r2SCAN predicts that orthorhombic PrGaO$_3$ [Pnma] (remark: 4f levels left out) has a ∂E$_g$/∂p of 64.8 meV/GPa, a computed change in band gap per unit volumetric strain of -11.7 eV, a computed rate of change of the minimum vertical gap with the natural logarithm of volume of -9.58 eV and a bulk modulus −V(∂P/∂V) of 180 GPa.
r2SCAN predicts that rhombohedral LiInSe$_2$ [R-3m] has a ∂E$_g$/∂p of -7.6 meV/GPa, a computed change in band gap per unit volumetric strain of 0.33 eV, a computed rate of change of the minimum vertical gap with the natural logarithm of volume of 0.12 eV and a bulk modulus −V(∂P/∂V) of 43.8 GPa.
r2SCAN+U predicts that monoclinic BaAgFeF$_7$ [Cc] has a ∂E$_g$/∂p of -11.1 meV/GPa, a computed change in band gap per unit volumetric strain of 0.48 eV, a computed rate of change of the minimum vertical gap with the natural logarithm of volume of 0.24 eV, a d ln M/d ln V of -0.01 and a bulk modulus −V(∂P/∂V) of 43.8 GPa.
r2SCAN predicts that tetragonal SrY$_2$F$_8$ [P4/mmm] has a ∂E$_g$/∂p of 73.4 meV/GPa, a computed change in band gap per unit volumetric strain of -5.17 eV, a computed rate of change of the minimum vertical gap with the natural logarithm of volume of -5.17 eV and a bulk modulus −V(∂P/∂V) of 70.4 GPa.
r2SCAN predicts that Sc2O2S [P-3m1] has a ∂E$_g$/∂p of 17.1 meV/GPa, a computed change in band gap per unit volumetric strain of -2.55 eV, a computed rate of change of the minimum vertical gap with the natural logarithm of volume of -2.20 eV and a bulk modulus −V(∂P/∂V) of 149 GPa.
r2SCAN+rVV10 gives Ba2Sn3Sb6 [Pnma] a ∂E$_g$/∂p of -26.0 meV/GPa, a computed change in band gap per unit volumetric strain of 0.84 eV, a computed rate of change of the minimum vertical gap with the natural logarithm of volume of -0.30 eV and a bulk modulus −V(∂P/∂V) of 32.2 GPa.
r2SCAN predicts that trigonal BaTiV$_2$O$_8$ [P-3m1] has a ∂E$_g$/∂p of 13.6 meV/GPa, a computed change in band gap per unit volumetric strain of -1.00 eV, a computed rate of change of the minimum vertical gap with the natural logarithm of volume of -1.00 eV and a bulk modulus −V(∂P/∂V) of 73.8 GPa.
r2SCAN predicts that tetragonal Ag$_5$(PO$_4$)Se [P4/nmm] has a ∂E$_g$/∂p of -8.0 meV/GPa, a computed change in band gap per unit volumetric strain of 0.55 eV, a computed rate of change of the minimum vertical gap with the natural logarithm of volume of -0.41 eV and a bulk modulus −V(∂P/∂V) of 69.7 GPa.
r2SCAN gives orthorhombic Ba$_3$MgSi$_2$ [Ibam] a ∂E$_g$/∂p of -64.7 meV/GPa, a computed change in band gap per unit volumetric strain of 1.68 eV, a computed rate of change of the minimum vertical gap with the natural logarithm of volume of 1.68 eV and a bulk modulus −V(∂P/∂V) of 25.9 GPa.
r2SCAN+rVV10 predicts that (C10H10N2I)(PF6) [C2/m] has a ∂E$_g$/∂p of -65.3 meV/GPa, a computed change in band gap per unit volumetric strain of 0.72 eV, a computed rate of change of the minimum vertical gap with the natural logarithm of volume of 0.71 eV and a bulk modulus −V(∂P/∂V) of 11.1 GPa.
r2SCAN gives anatase TiO$_2$ a ∂E$_g$/∂p of -3.4 meV/GPa, a computed change in band gap per unit volumetric strain of 0.65 eV, a computed rate of change of the minimum vertical gap with the natural logarithm of volume of -1.49 eV and a bulk modulus −V(∂P/∂V) of 190 GPa. As measured, it has a bulk modulus of 179 GPa (anatase). As measured, TiO2 (rutile, P42/mnm) has a pressure slope of the gap of 11.7 meV/GPa (298 K, direct forbidden edge).
r2SCAN predicts that trigonal AgMgRhF$_6$ [P-31c] has a ∂E$_g$/∂p of -62.1 meV/GPa, a computed change in band gap per unit volumetric strain of 3.25 eV, a computed rate of change of the minimum vertical gap with the natural logarithm of volume of 3.29 eV and a bulk modulus −V(∂P/∂V) of 52.3 GPa.
r2SCAN+U+rVV10 gives monoclinic KMo$_2$O$_2$Cl$_7$ [C2/c] a ∂E$_g$/∂p of -87.9 meV/GPa, a computed change in band gap per unit volumetric strain of 1.22 eV, a computed rate of change of the minimum vertical gap with the natural logarithm of volume of 1.24 eV, a d ln M/d ln V of 0.04 and a bulk modulus −V(∂P/∂V) of 13.8 GPa.
r2SCAN+rVV10 predicts that monoclinic SbF$_5$ [C2/c] has a ∂E$_g$/∂p of -23.8 meV/GPa, a computed change in band gap per unit volumetric strain of 0.45 eV, a computed rate of change of the minimum vertical gap with the natural logarithm of volume of 0.68 eV and a bulk modulus −V(∂P/∂V) of 19.0 GPa.
r2SCAN predicts that orthorhombic LaYO$_3$ has a ∂E$_g$/∂p of 9.6 meV/GPa, a computed change in band gap per unit volumetric strain of -1.37 eV, a computed rate of change of the minimum vertical gap with the natural logarithm of volume of -1.19 eV and a bulk modulus −V(∂P/∂V) of 143 GPa.
r2SCAN predicts that α-Zn3P2 [P42/nmc] has a ∂E$_g$/∂p of -4.5 meV/GPa, a computed change in band gap per unit volumetric strain of 0.33 eV, a computed rate of change of the minimum vertical gap with the natural logarithm of volume of 0.33 eV and a bulk modulus −V(∂P/∂V) of 73.7 GPa.